First-principles data

According to PBEsol on HSE06 geometries, the N-H pair (N_{O}–H_{i}) in argutite (GeO2) (charge +1, spin 1/2, about Cs symmetry, nucleus: Ge with 5 O at 1.82 to 2.05 Å and 1 N at 1.90 Å, 1.9 Å from the atom with the most spin, mean of 2 alike) has a ⁷³Ge quadrupolar coupling constant of 39.1 MHz and a Voronoi spin population of the atom of -0.005 electrons.